{"formula": "C20H30F6FeP", "sg": "C2/m", "xc": "r2SCAN+rVV10", "magnetic moment at the Fe site [μB]": 1.05}
{"formula": "FeMgLa4", "sg": "Immm, orthorhombic", "xc": "r²SCAN", "magnetic moment at the Fe site [μB]": 2.28}
{"formula": "CoI2O6", "sg": "P21, monoclinic", "xc": "r²SCAN", "magnetic moment at the Co site [μB]": 2.56}